According to r²SCAN+U, the nickel iron fluoride Ni2Fe3F10 (space group C2/m) has a maximum local moment m_max of 3.45 μ_B, a J_s of 0.00 T and a lowest energy among non-FM spin configurations, referenced to FM of -16 meV per magnetic atom. According to DFT (r2SCAN), Ba2MgFeO6 (space group Fm-3m) has a maximum local moment m_max of 2.43 μ_B and a J_s of 0.18 T. At the DFT (PBE) level, the magnesium vanadium boride Mg2VB6 (space group R-3m) shows a maximum local moment m_max of 1.14 μ_B, a J_s of 0.00 T, an absolute DOS spin polarization at E_F of 0.0 % and a lowest energy among non-FM spin configurations, referenced to FM of -10 meV per magnetic atom. According to r²SCAN+U+rVV10, NiClF (space group P3m1) (remark: the magnetic order is undecided) has a maximum local moment m_max of 1.69 μ_B, a J_s of 0.00 T and a lowest energy among non-FM spin configurations, referenced to FM of 0.0 meV per magnetic atom.